Calculated properties

MACE-MPA-0 (machine-learned potential) gives Sc2SbS in R-3m a bulk modulus of 70 GPa.
MACE-MPA-0 (machine-learned potential) predicts that Co3Cr in Pm-3m, No. 221 has a bulk modulus of 198 GPa.
r²SCAN gives Ba2Zn2Sn in C2/c a bulk modulus of 31 GPa.
PET-OMat-S (machine-learned potential) gives CdSnTe2 in P4/mmm a bulk modulus of 42 GPa.
EAM (force field) predicts that AlPd3AgNi in P-6m2, No. 187 has a bulk modulus of 133 GPa.
PET-OMAD-S (machine-learned potential) predicts that BiCaCsBr6 in P-31c, No. 163 has a bulk modulus of 7 GPa.
GGA-PBEsol predicts that Ga3AlPAs3 in P3m1 has a bulk modulus of 73 GPa.
MACE-MPA-0 (machine-learned potential) predicts that MoW5N6 in P3m1, No. 156 has a bulk modulus of 190 GPa.